Calculated properties

Zn2Mg3O5 (010) surface [Immm], 8.6 Å slab
functional: r2SCAN
computed E_gap: 3.11 eV